formula & case & theory & remark & avg. bond length (stretching bonds) [Å] \\
\hline
amorphous SiO2 with 4.1 OH per nm² & band of the C-C stretch of CH3 bonded to C (mixed with the N-C stretch of CH3 bonded to N; the higher in wavenumber of 2 such; one mode per cell) at the reacting site before the step O-H* + O-Hf(NEtMe)3* → (O)2Hf(NEtMe)2* + HNEtMe (earlier: Hf(NEtMe)4 binds at O-H and loses NEtMe as HNEtMe), 1.5 nm² cell & rev-vdW-DF2 & one small patch, and a learned potential made the glass & 1.521 \\